We ran r²SCAN on HSE06 geometries on a zinc dopant on an indium site adjacent to the indium vacancy (Zn<sub>In</sub>–V<sub>In</sub>) in bixbyite In<sub>2</sub>O<sub>3</sub> (space group Ia-3) (charge -1, spin 1/2, on the In site with 6 O at a mean 2.18 Å and the In site with 6 O at a mean 2.19 Å, about C1 symmetry, nucleus: In with 6 O at 2.11 to 2.47 Å, 2.47 Å from the atom with the most spin) and found that its ¹¹⁵In nuclear quadrupole coupling constant is 276 MHz and its Voronoi spin population of the atom is -0.002 electrons.